Formula	Space group	Case	Theory	Remark	Result	measured
Mg$_{2}$Pd$_{2}$Al$_{3}$	C2/m	-	r2SCAN	-	plasma frequency 5.49 eV; Fermi velocity v$_{F}$ (rms) 8.68 ×10⁵ m/s; λ × ρ$_{0}$ 15.3 ×10⁻¹⁶ Ω m²; ω$_{p}$,min 4.04 eV; max. plasma freq. 6.82 eV; resistivity–mean free path product along the best axis 10.7 ×10⁻¹⁶ Ω m²	-
ordered Ti$_{2}$Ga$_{0.5}$Al$_{0.5}$	C2/m	-	r2SCAN	-	mean net atomic charge of Ti from Bader analysis 0.56 e; mean net atomic charge of Ga from Bader analysis -1.37 e; mean net atomic charge of Al from Bader analysis -0.87 e	-
SrYAgS3	P21/m	-	r2SCAN	-	V$_{zz}$(Y) 2.12 ×10²¹ V/m²; Y-site field-gradient asymmetry parameter 0.93	-
TlYIn$_{2}$I$_{6}$	R3	-	r2SCAN+rVV10	-	mean Tl Bader volume 33.1 Å³; mean Y Bader volume 16.1 Å³; mean In Bader volume 33.8 Å³; mean I Bader volume 52.2 Å³	-
Sc$_{6}$RhAu$_{5}$	Cmmm	-	r2SCAN	-	cell volume per atom 18.9 Å^3/atom	-
CuInTe$_{2}$	R3m	-	r2SCAN+rVV10	-	number of 3d electrons per copper atom in filled states 9.8; occupied Cu 3d band center relative to the Fermi level -2.55 eV; number of 5s electrons per indium atom in filled states 1.2; occupied In 5s band center relative to the Fermi level -6.88 eV; number of 5p electrons per indium atom in filled states 1.7; number of 5s electrons per tellurium atom in filled states 1.7	-
(H$_{3}$O)$_{2}$SiF$_{6}$·2H$_{2}$O	P2$_{1}$/c	-	r2SCAN+rVV10 shifted to the HSE06 gap	-	optical absorption edge at 1 μm⁻¹ (direct transitions only) 9.23 eV; computed optical absorption onset relative to E$_{g}$ 0.45 eV; optical absorption edge at 10 μm⁻¹ (direct transitions only) 10.18 eV; linear absorption coefficient (direct transitions, 589 nm) 0.00 per μm; ideal solar conversion efficiency of a 0.5 micron thick PV cell without phonon-assisted absorption 0.0 %	-
CsV(SO$_{4}$)$_{2}$	R-3	-	r2SCAN+U shifted to the HSE06 gap	-	refractive index perpendicular to the c axis at 589 nm 1.67; refractive index n$_{c}$ at 589 nm 1.66	-
LaAgMo$_{2}$O$_{8}$	P-3m1	-	r2SCAN	-	cell volume per atom 17.9 Å^3/atom	-
TlTa(PO$_{4}$)$_{2}$	C2/m	-	r2SCAN	-	electron effective mass for density of states calculations 2.2 m_0; CB effective density of states at room temperature 8.5e+19 cm^-3; E$_{CB2}$ − E$_{CB1}$ 0.14 eV; valence-band hole effective mass 4.7 m_0; hole density-of-states effective mass 8.4 m_0; hole effective density of states (Nv) at room temperature 6.1e+20 cm^-3	-
YRh2Ir	R-3m	193Ir Mössbauer spectrum	r2SCAN	-	mean isomer shift δ with respect to metallic iridium 0.84 mm/s	-
Pt$_{2}$Ga$_{2}$O$_{7}$	Fd-3m	-	r2SCAN	-	mean Pt Bader volume 12.6 Å³; mean Ga Bader volume 8.1 Å³; mean O Bader volume 10.2 Å³	-
YPd2Sn	P21/m	-	r2SCAN	-	elastic tensor component C$_{46}$ 1.8 GPa	-
Zr$_{6}$SnSb	Amm2	-	r2SCAN	-	Zr 4d contribution to N(E$_{F}$) in states per eV per Zr atom 0.75; Sn 5s contribution to N(E$_{F}$) in states per eV per Sn atom 0.017; Sn 5p contribution to N(E$_{F}$) in states per eV per Sn atom 0.22; Sb 5s contribution to N(E$_{F}$) in states per eV per Sb atom 0.019; Sb 5p contribution to N(E$_{F}$) in states per eV per Sb atom 0.14	-
MgNb4Rh5	P4/mmm	-	r2SCAN	-	shortest Mg–Rh distance 2.71 angstrom; shortest Nb–Rh distance 2.72 angstrom	-
La2RhCuGe2	P-6m2	-	r2SCAN	metallic, and in good metals electrons carry most of the heat	K/G 3.40; longitudinal speed of sound 4.17 km/s; transverse wave speed c$_{T}$ 1.91 km/s; average sound velocity 2.16 km/s; Θ$_{D}$ 228 K; minimum phonon thermal conductivity 0.56 W/m·K	-
LaPtAl$_{5}$	P4/mmm	-	r2SCAN	-	mean imaginary part of the interband dielectric function from 800 to 2500 nm 22	-
Ta$_{2}$PdAl$_{3}$	P6$_{3}$/mmc	-	r2SCAN	-	reflectance at 450 nm 51 %; reflectance at 550 nm 50 %; reflectance at 633 nm 52 %; reflectance at 650 nm 51 %	-
MnPdAu$_{2}$	I-4m2	-	r2SCAN+SOC	-	magnetocrystalline anisotropy energy per unit volume -1.33 MJ/m³; magneto-crystalline anisotropy energy E$_{MCA}$ -0.53 meV per magnetic atom; total spin magnetisation (μ₀M_spin) 0.81 T	-
CaPdPt	Imma	-	r2SCAN	-	enthalpy of formation -0.88 eV atom⁻¹	-
CH$_{4}$N$_{2}$S	Pmc2$_{1}$	-	r2SCAN	-	r2SCAN band gap before spin-orbit correction 3.68 eV	-
Gd$_{3}$Ni$_{19}$B$_{10}$	C2/m	-	r2SCAN	-	magnetization 0.76 T; spin polarization ratio at the Fermi level 3 %	-
Sc$_{4}$CO$_{3}$	Pm-3m	-	r2SCAN	-	CIE L* 59; CIELAB a* 36; color parameter b* 11; CIE 1976 a,b chroma 38	-
La$_{2}$O$_{2}$(CO$_{3}$)	Ama2	-	r2SCAN	-	elastic tensor component C$_{11}$ 245 GPa; elastic tensor component C$_{12}$ 80.8 GPa; elastic tensor component C$_{13}$ 89.2 GPa; elastic tensor component C$_{22}$ 148 GPa; elastic tensor component C$_{23}$ 87.6 GPa; elastic tensor component C$_{33}$ 150 GPa	-
Pd$_{2}$RhS$_{4}$	Imma	-	r2SCAN	-	imaginary part of the interband dielectric function at 3 eV 12; imaginary part of the interband dielectric function at 5 eV 3.2	-
CsAgCu$_{2}$S$_{2}$	C2/m	-	r2SCAN+rVV10	-	mean Cs Bader volume 38.1 Å³; mean Ag Bader volume 27.2 Å³; mean Cu Bader volume 19.0 Å³; mean S Bader volume 30.2 Å³	-
KMgPO4·6H2O	Pmn21	-	r2SCAN+rVV10	-	m*$_{h}$,b 8.8 m_0; hole eff. mass (c direction) 41 m_0	-
RbGaSn$_{2}$F$_{8}$	P-1	-	r2SCAN+rVV10 shifted to the HSE06 gap	-	optical absorption edge at 1 μm⁻¹ (direct transitions only) 5.11 eV; computed optical absorption onset relative to E$_{g}$ 0.72 eV; optical absorption edge at 10 μm⁻¹ (direct transitions only) 5.52 eV; linear absorption coefficient (direct transitions, 589 nm) 0.00 per μm; ideal solar conversion efficiency of a 0.5 micron thick PV cell without phonon-assisted absorption 0.0 %	-
LiSr$_{2}$CoN$_{2}$	P4$_{2}$/mnm	-	GW (G₀W₀@r2SCAN)	-	computed minimum direct band gap 0.61 eV; computed E$_{g}$^SOC 0.61 eV; VBM splitting between the two spin channels 0.50 eV; absolute energy difference between the majority- and minority-spin CBMs 0.07 eV; quasi-particle pole strength at the valence band top 0.60; quasiparticle weight at the conduction band minimum 0.76	-
Zr$_{5}$Si$_{3}$	I4/mcm	-	r2SCAN	metallic, and in good metals electrons carry most of the heat	K/G 2.18; longitudinal speed of sound 6.01 km/s; transverse wave speed c$_{T}$ 3.21 km/s; average sound velocity 3.58 km/s; Θ$_{D}$ 400 K; minimum phonon thermal conductivity 0.97 W/m·K	Zr5Si3 (P63/mcm): Debye temperature 434 K (calorimetric, low-temperature specific heat)
Cs$_{2}$Ti(BO$_{3}$)$_{2}$	R-3m	-	r2SCAN	-	valence-band separation E$_{v1}$ − E$_{v2}$ 0.48 eV	-
CoIrPt$_{2}$	R3m	-	r2SCAN+SOC	-	magnetocrystalline anisotropy energy per unit volume 6.45 MJ/m³; magneto-crystalline anisotropy energy E$_{MCA}$ 2.3 meV per magnetic atom	-